Within PBEsol + Landauer transport, W at the Σ5 (310)[001] symmetric tilt grain boundary in bcc Mo (substituting for Mo, 1.27 solute atoms per nm²) (remark: the same calculation in r2SCAN missed its lab check on pure metals' clean boundaries; the solute hardly binds there; the solute's site lies off the boundary plane; may not be converged) is found to have an increase in resistance-area product over the clean boundary of 0.001 fΩ m², a RA product of 0.638 fΩ m², a R̄ of 44.7 % and a Landauer conductance per unit area of 0.7000 ×10¹⁵ S/m².